Simulation summary

Compound, Symmetry, System, Method, Remark, Result
Sn4CuNiCa2, Amm2, "(010) face, 6.5 Å thick layer", r2SCAN+rVV10, doubtful: the cell's symmetry or starting geometry may have kept it from a lower structure, specific surface energy 1.0 J/m²
Cr5TlSe8, C2/m, "neutral V_Se (site 4 of 4), 28-atom supercell, referenced to the pure elements", r2SCAN+rVV10, doubtful: it includes the strain energy of another functional's geometry, E_form 2.6 eV
MnW4, I4/m, "(100) face, 6.9 Å thick layer", HSE06, -, vacuum work function 4.1 eV
SnMgSb, P1, "neutral V_Sn (site 2 of 2), supercell size: 24 atoms", HISS, -, computed largest gap near E_F 0.314 eV; computed gap between the highest occupied and lowest unoccupied levels 0.314 eV
La3NiSi3, Imm2, "(010) surface, 8.7 Å film", PBEsol, -, computed band gap 0.0 eV
sulphotsumoite (Bi3Te2S), -, "Ta_Bi (next to 3 Bi), substitution level 1/18", PBEsol, -, computed gap between the highest occupied and lowest unoccupied levels 0.000 eV
Al2K2SeSTe2, C2, -, PBEsol+D3(BJ), doubtful: it relaxed to a cell whose proportions differ from the given one's by over 8%, average volume per atom 29 A^3/atom
Hg3Eu, -, "thin film exposing the (0001) face, roughly 8 angstroms thick", r2SCAN, not the ground state, DOS within ~0.2 eV of E_F 0.724 states/eV per atom; near-E_F spin polarization 13.12 %; maximum site-projected spin moment 7.010 Bohr magnetons
GaYN2, P3m1, "(11-20) face, 7.0 Å thick layer", HSEsol, -, EA 1.9 eV
CuAgCs2Br6, I4/mmm, "(100) face, 7.4 Å thick layer", HSE06, -, EA 5.5 eV
HfNi2Si2, I4/mmm, "Ag substituting for Ni, 1 in 10", r2SCAN, -, substitutional energy 2.3 eV
CoYSb2, P4/nmm, "(101) face, 7.8 Å thick layer", r2SCAN, -, DOS within ~0.2 eV of E_F 0.362 states/eV per atom; near-E_F spin polarization -8.58 %; maximum site-projected spin moment 1.368 Bohr magnetons